Computed values

compound	space group	functional	remark	calculated band gap [eV]
ZrTiGeS6	P3m1	rVV10	doubtful: the gap is so narrow that the bands may be crossed or inverted	0.1